Crystal  Space group  Case  Functional  Remark  Result
Mo  Im$\bar{3}$m  kink in a step parallel to the [001] direction on the (110) facet, no reconstruction, (10 5 $\bar{1}$) vicinal surface with 6.6 Å wide terraces and a kink-kink distance of 7.8 Å, average for 13-fold coordinated Mo atoms (neighbors within 3.25 Å)  GGA-PBEsol  -  displacement u$_⊥$ from the bulk lattice site (normal to the vicinal plane, positive outwards) 0.03 Å; mean bond strain with respect to the bulk crystal -0.5 %; centroid of the occupied d-projected DOS with respect to E$_F$ -2.87 eV
amorphous In-Ga-Zn oxide (In:Ga:Zn = 5:1:6)  -  H atom (neighbours Zn at 1.62 Å (which has 3 O), In at 2.04 Å (5 O); nearest O at 2.71 and 2.83 Å) at interstitial H (charge -1; as H on metal; nearest metals Zn at 1.6 Å, In at 2.0 Å, Zn at 3.0 Å, Ga at 3.1 Å and Zn at 3.2 Å)  HSE06 on r²SCAN geometries  such values missed their lab check, which had only other elements; a learned potential made the glass; usually not the lowest form at this charge  ²H QCC (C_Q) 0.071 MHz; η$_Q$ 0.14
N on O's site in amorphous Ga-Zn oxide (Ga:Zn = 1:2)  -  at an O site originally bonded to Ga at 1.83 Å, Ga at 1.85 Å, Zn at 1.99 Å, Fermi level at the conduction band minimum, against ½N2 and ½O2  HISS  a learned potential made the glass; not checked against measurements, and a related check on crystals missed; a single hole may be bound too weakly; one site in one model  ΔE$_f$ (charge 0) 4.91 eV
gaseous Mo(NMe2)3  -  name: tris(dimethylamido)molybdenum  r²SCAN-D4//ωB97X-D3(BJ)  -  electronic energy difference E(doublet) − E(quartet) 0.53 eV
gas-phase reaction Hf(CH3O)(MeCp)2(CH3) + SiH3OH → Hf(OSiH3)(CH3O)(MeCp)2 + CH4  -  second reactant: a molecular model of a lone silanol, in its smallest model; surface modeled: silica  transition-state theory with Eckart tunneling on PBE0-D3(BJ)//ωB97X-D3(BJ)  not checked against measurements  log10 k$_{HPL}$ at 100 °C (k in cm³/molecule/s) -20.0; log10 k$_{HPL}$ at 200 °C (k in cm³/molecule/s) -19.4; log10 k$_{HPL}$ at 300 °C (k in cm³/molecule/s) -18.9; log10 k$_{HPL}$ at 400 °C (k in cm³/molecule/s) -18.5
bare buckled-dimer Ge(100), p(2×2) cell, following fluorine adsorption to 4.7 × 10¹⁴ cm⁻²  -  simulation cell with a 1.28 nm² cross-section parallel to the surface  r²SCAN+rVV10  -  total number of ruptured back bonds in the cell 0.0
amorphous indium-zinc oxide (1:3 In:Zn)  -  Zn atom (neighbours O at 1.88, 1.90 and 2.39 Å; H at 1.75 Å; nearest metal Zn at 2.70 Å; 1.75 Å from the defect) at an O vacancy holding one H (charge +1; as H on metal; the missing O was bonded to 2 In and 2 Zn; nearest metals In at 2.1 Å, Zn at 2.2 Å, In at 2.5 Å, Zn at 2.7 Å and Zn at 2.7 Å)  r²SCAN ΔSCF  not checked against measurements; a learned potential made the glass; without the cell's charged background, about 0.2 eV higher per unit of positive charge  Zn 2p core-level binding energy shift relative to the Zn average in the defect-free film 1.03 eV
α-Al$_2$O$_3$(0001) hydroxylated to 15.3 bridge-bonded OH per nm²  -  ordered monolayer of the aminosilane C8H21NSi (O-H* + R-SiMe2(NMe2) → O-SiMe2R* + HNMe2, R = butyl), 2.56 molecules/nm², 2 per cell  BEEF-vdW on rev-vdW-DF2 geometries  this kind of calculation missed its lab check; such changes were mostly too negative  change in work function after coating, taken as the vacuum-level step with band bending neglected 0.36 eV